formula	space group	system	theory	remark	result
reaction SiHCl3* → SiCl3* + H* on Si-terminated C54-TiSi2(111) precovered with 3.9 (Cp) per nm²	-	supercell area of 1.82 nm²	harmonic transition-state theory on r2SCAN+rVV10//rev-vdW-DF2	the same calculation in rev-vdW-DF2 missed its lab check on clean surfaces' barriers; the layer has a lower arrangement that the search missed; DFT didn't follow the whole path; the saddle is mainly another motion than the bond's breaking; may be too fast, as any rise to the separated fragments isn't counted	log10 of the rate constant of the forward reaction in s⁻¹ at 200 °C -7.8; log10 of the rate constant of the forward reaction in s⁻¹ at 300 °C -4.4; log10 of the rate constant of the forward reaction in s⁻¹ at 400 °C -2.0; log10 of the reactive uptake coefficient at 300 °C, excluding site blocking by the layer -17.2
the gas-phase insertion SiH(CH3)3 + SiHCl → CH3SiH(CH3)SiHClCH3	-	-	transition-state theory with Eckart tunneling on PBE0-D3(BJ)//ωB97X-D3(BJ)	the same calculation in ωB97M-V missed its lab check on rates; may be far slower at low pressure	common logarithm of the high-pressure limiting rate coefficient in cm³ molecule⁻¹ s⁻¹ at 100 °C -21.8; common logarithm of the high-pressure limiting rate coefficient in cm³ molecule⁻¹ s⁻¹ at 200 °C -20.3; common logarithm of the high-pressure limiting rate coefficient in cm³ molecule⁻¹ s⁻¹ at 300 °C -19.3; common logarithm of the high-pressure limiting rate coefficient in cm³ molecule⁻¹ s⁻¹ at 400 °C -18.6
Ti2AlN	P63/mmc	In migration by the vacancy mechanism, on Al's site, paired with a vacancy of Al	optB86b-vdW on r2SCAN geometries	the same calculation in r2SCAN missed its lab check; diffusion in real samples may be far faster	activation energy of diffusion with equilibrium vacancies, referenced to bulk Al 3.70 eV
α-cristobalite SiO2(101) with 4.9 single silanols per nm²	-	O atom (in C12H29O4Zr; bonded to H, C and Zr; donating an H bond to O) of reacted Zr(OiPr)4 (turned into C12H29O4Zr (with H from the slab, on O)), coverage 0.61 per nm²	r2SCAN ΔSCF on r2SCAN+rVV10 geometries	not checked against measurements; other products may be lower	core-level O 1s binding-energy shift (relative to O bonded to C and Zr in gaseous Zr(OiPr)4) 2.05 eV; initial-state part of the O 1s shift (relative to O bonded to C and Zr in gaseous Zr(OiPr)4) 1.98 eV; final-state (screening) part of the O 1s shift (relative to O bonded to C and Zr in gaseous Zr(OiPr)4) 0.07 eV